Q: What does r2SCAN give for Pt_Ti in titanium diboride (TiB₂) (space group #191) (chemical potentials bounded by the elemental phases or spontaneous vacancy formation, competing compounds not considered) (remark: not checked against measurements; may not be converged with the cell's size)?
A: The solution energy (Ti-rich, Pt from bulk Pt) is 6.12 eV and the solution energy (B-rich, Pt from bulk Pt) is 2.75 eV.

Q: What does optB86b-vdW on r²SCAN geometries give for Re_Al in scandium trialuminide (Al₃Sc) (space group #221) (remark: not checked against measurements)?
A: The solution energy (against bulk Re and bulk Al) is 0.61 eV.

Q: What does PBEsol on r²SCAN geometries give for In_N in titanium nitride (TiN) (space group #225) (chemical potentials bounded by the elemental phases or spontaneous vacancy formation, competing compounds not considered) (remark: not checked against measurements)?
A: The solution energy (Ti-rich, In from bulk In) is 8.33 eV and the solution energy (N-rich, In from bulk In) is 10.87 eV.

Q: What does PBEsol on r²SCAN geometries give for an added Zr atom in a-HfO₂ (charge +4, Fermi level at the gap centre, ⟨lowest-energy site⟩ averaged over the simulation cells) (remark: not checked against measurements; a learned potential made the glass; this method may prefer other sites)?
A: The solution energy (against bulk Zr) is -3.76 eV and the solution energy (against a free Zr atom) is -10.55 eV.

Q: What does RPBE on r²SCAN geometries give for Sn_Ta in tantalum nitride (TaN) (space group #187) (chemical potentials bounded by the elemental phases or spontaneous vacancy formation, competing compounds not considered) (remark: not checked against measurements)?
A: The solution energy (Ta-rich, Sn from bulk Sn) is 4.96 eV and the solution energy (N-rich, Sn from bulk Sn) is 3.08 eV.

Task: estimate the RPBE on rescaled r²SCAN geometries result for carbon trapped by the silicon vacancy in pentatitanium trisilicide (Ti₅Si₃) (space group #193) (vacancy creation plus C insertion beside 6 Ti, CH₄ dissociating to supply C and give off H₂, removed Si at the pure element's chemical potential) (remark: not checked against measurements).
Answer: solution energy (without zero-point energy) 3.14 eV and solution energy (with zero-point energy from r2SCAN) 2.59 eV

Task: estimate the PBEsol on rescaled r²SCAN geometries result for Ar trapped at a vacancy of O in RuO2 (space group P42/mnm) (Ar next to 3 Ru and 9 O, including the vacancy's formation, Ar taken from Ar gas, removed O referred to the pure element) (remark: not checked against measurements; run without spin, though r2SCAN would give the crystal moments).
Answer: solution energy (without zero-point energy) 7.04 eV and solution energy (with zero-point energy from r2SCAN) 7.10 eV

Q: What does r2SCAN give for In_Ti in titanium disilicide (TiSi₂) (space group #63) (remark: not checked against measurements)?
A: The solution energy (against bulk In and bulk Ti) is 5.92 eV.